formula, symmetry, functional, calculated energy band gap [eV]
Sr2EuSbO6, "P21/c, #14", hybrid DFT (HSE06), 3.64
Ga2AlVO6, C2/c, hybrid DFT (HSE06), 3.35
KCeI4, "C2/m, #12", hybrid DFT (HSE06), 3.40
RbHgGa2I8, "P-3, #147", r²SCAN+rVV10, 0.16